Task: estimate the HSE06-D3(BJ) on r²SCAN+rVV10 geometries result for a rhombohedral-stacked MoSe$_{2}$ bilayer in the AbA BcB configuration (biaxial strain of -2%, stacking sequence read from the bottom up, capital letters denote anions) (remark: not checked against measurements).
Answer: electrostatic potential step (vacuum above minus below) -39.0 mV

Task: estimate the optB86b-vdW result for an antiparallel SnSe$_{2}$/HfSe$_{2}$ heterobilayer with AbC BaC stacking (SnSe$_{2}$ on top) (anion positions in capital letters, lowest plane first, strained to remove the lattice mismatch) (remark: not checked against measurements).
Answer: electrostatic potential step (vacuum above minus below) -76.1 mV, interlayer shear mode of rigid layers 11.3 cm-1 and interlayer breathing mode of rigid layers 26.6 cm-1

Q: What does rev-vdW-DF2 give for a parallel bilayer of InSe in AbbA BccB stacking (under a vertical pressure of 8 GPa, sites lettered from the bottom, anions in capitals) (remark: not checked against measurements)?
A: The electrostatic potential step (vacuum above minus below) is -5.7 mV, the interlayer shear mode of rigid layers is 31.2 cm-1, the interlayer breathing mode of rigid layers is 52.3 cm-1 and the mean electrostatic potential at the upper layer's atoms minus the lower's is -0.6 mV.

Task: estimate the optB86b-vdW result for a bilayer of H-WSTe (Te-W-S from the bottom) on WSe2 in AbA AcA stacking (sites lettered from the bottom, anions in capitals, strained to a common lattice) (remark: not checked against measurements).
Answer: electrostatic potential step (vacuum above minus below) -1348.4 mV